We ran r2SCANh on Ag8MnGa7O8S8 (P1) and found that its calculated band gap is 0.79 eV.
We ran HSE on LaMoS12Ta3W2 (P-1, No. 2) and found that its calculated band gap is 1.25 eV.
When O7P2Pb (P-1, No. 2) is calculated with r2SCAN+rVV10, the calculated band gap is 2.92 eV.
We ran HSE on HfHgS6Sc2 (I41/amd, No. 141) and found that its calculated band gap is 1.47 eV.
When CsPdSe (P21/c) is calculated with HSE, the calculated band gap is 0.83 eV.
When Ga2HgO4 (C2/m, No. 12) is calculated with HSE, the calculated band gap is 3.37 eV.
When Ca2GeN4Si (I-4, No. 82) is calculated with HSE, the calculated band gap is 5.05 eV.
We ran r2SCAN+rVV10 on Ag2ZnSnS4 (Pc) and found that its calculated band gap is 1.06 eV.
When H2KS3 (P-1, No. 2) is calculated with HSE, the calculated band gap is 3.23 eV.
When Bi2OSr4 (P21/c, No. 14) is calculated with HSE, the calculated band gap is 0.97 eV.
When SiC (Pmc21) is calculated with HSE, the calculated band gap is 3.09 eV. As measured, SiC (phase not stated) has a band gap of 3.0 eV (indirect).
We ran r²SCAN on Sr2BiCuTi2O9 (Cc) and found that its calculated band gap is 1.13 eV.
When Ni2Sc3Zr3 (Amm2, No. 38) is calculated with r²SCAN, the calculated band gap is 0.00 eV.
When AsO3Sc (Pnma, No. 62) is calculated with HSE, the calculated band gap is 3.27 eV.
We ran r²SCAN on LaNa2NbO5 (P4/nmm, No. 129) and found that its calculated band gap is 3.69 eV.
We ran HSEsol on Ag14In6Ga7IrO28 (P-3) and found that its calculated band gap is 1.25 eV.
We ran HSE on Hf4LiLuO39Zr15 (P1, No. 1) and found that its calculated band gap is 2.13 eV.
When Ag3DyTe3 (R-3, No. 148) is calculated with HSE (remark: 4f levels left out), the calculated band gap is 1.74 eV.
When tetragonal inverse spinel Mg2O4Sn is calculated with r2SCAN+rVV10, the calculated band gap is 3.76 eV.
When H2O5Zr2 (P21/c, No. 14) is calculated with DD-r2SCANH with spin-orbit coupling, the calculated band gap is 6.61 eV.
We ran HSE on Cs2HgS4Sn (P2/c, No. 13) and found that its calculated band gap is 3.00 eV.
When BaO6SiU (P42/m, No. 84) is calculated with HSE, the calculated band gap is 4.03 eV.
We ran r2SCAN+rVV10 on STe (Cccm, No. 66) and found that its calculated band gap is 0.00 eV.
We ran r²SCAN on CsLa5Ni12Ge12 (P4/mmm) and found that its calculated band gap is 0.00 eV.
We ran HSE on B4 MgSe and found that its calculated band gap is 3.68 eV. Measurements on MgSe (zinc blende, F-43m) find a band gap of 4.05 eV (300 K).
We ran HSEsol on La6Sc4Ga3Al2BO24 (I-4) and found that its calculated band gap is 4.61 eV.
When CrO8SiTe (P-1, No. 2) is calculated with HSE, the calculated band gap is 3.93 eV.
When Zn5Te4Se (P21) is calculated with r²SCAN, the calculated band gap is 1.80 eV.
We ran DD-RSH-CAM on AlO6Sc3 (R-3, No. 148) and found that its calculated band gap is 7.97 eV.
When Al4CdLi2Te8 (C2, No. 5) (start: r²SCAN) is calculated with GW (G₀W₀@r2SCAN), the calculated band gap is 2.91 eV.
When CaO6RhTe (P312, No. 149) is calculated with HSE, the calculated band gap is 1.67 eV.
When thortveitite-type O7Sc2Si2 is calculated with HSE, the calculated band gap is 6.39 eV.